Computed values

| Formula | Space group | System | Method | Remark | Result |
|---|---|---|---|---|---|
| NbRuNiAl | I-4m2 | - | PBEsol | - | mean density of states in a window of roughly ±0.4 eV centred on E_F 0.672 states/eV per atom |
| FePt2 | - | film with its surfaces parallel to the (10-10) planes, thickness ≈ 13 Å, Ru substituted for the outermost Fe | r2SCAN | doubtful | E_vac − E_F 5.26 eV |
| SnSi11 | P31m | - | HSEsol | - | computed maximum gap around the Fermi energy 0.808 eV; computed energy gap between occupied and unoccupied states 0.808 eV |
| RuAgO3 | Pmmm | neutral O vacancy (4-fold site), 30-atom cell, from the pure elements | HSE06 | doubtful: it includes the strain energy of another functional's geometry | ΔE_f 2.23 eV |
| AuInSb | F-43m | point defect Sb(Au)^0, supercell size: 48 atoms, reference: pure elements | r2SCAN | doubtful | ΔE_f 0.88 eV |
| Li2AlGaTe4 | I-4 | - | r2SCAN+D3(BJ) | - | computed band gap 2.02 eV |
| Ti4CrGe3(101) surface | I4/mcm | 4.4 Å thick | HSE12s | - | mean density of states in a window of roughly ±0.2 eV centred on E_F 0.500 states/eV per atom |
| tetragonal zircon BiVO4(100) surface | - | 11.0 Å thick | rev-vdW-DF2 | doubtful: it includes the strain energy of another functional's geometry | E_surf 0.49 J/m² |
| Fe2Pd | Fd-3m | neutral Pd-on-Fe antisite, 24-atom cell, Pd-rich | SevenNet-l3i5 (machine-learned potential) | - | ΔE_f 0.31 eV |
| HfCo4Ag | F-43m | - | PBEsol | - | mean density of states in a window of roughly ±0.4 eV centred on E_F 1.224 states/eV per atom; spin polarisation near the Fermi level -58.84 %; maximum local spin moment 1.265 μ_B |
| Ti3NbCo8 | Cm | point defect V(Ti)^0 (next to 12 Co, 3 Nb and 1 Ti), supercell size: 36 atoms, reference: pure elements | HSE06 | doubtful: it includes the strain energy of another functional's geometry | ΔE_f 2.58 eV |
| Ni10HgAu | C2/m | - | PBEsol | - | total magnetic moment per atom 0.42 μB per atom |
| CoNi3Ge2Si2 | Amm2 | point defect H(i)^0, supercell size: 32 atoms, reference: pure elements | PBEsol | - | ΔE_f 0.55 eV |
| In3AlN4 | P3m1 | point defect Sn(In) (site 1 of 6), 1/18 substitution | PET-OMat-S (machine-learned potential) | - | substitution energy E_sub 0.09 eV |
| Pt2Fe3Si2 | C2/m | - | r2SCAN | - | volumetric mass density 11.15 g/cm^3; nearest-neighbor distance averaged over all atoms 2.426 Å; unit-cell parameter a 8.082 Å; b 3.814 Å; cell length c 6.206 Å; interaxial angle β in the conventional cell 107.1 ° |
| Mn3Fe5Co | Imm2 | - | PET-OMat-S (machine-learned potential) | - | elastic-constant Debye temperature T_D 461.8 K |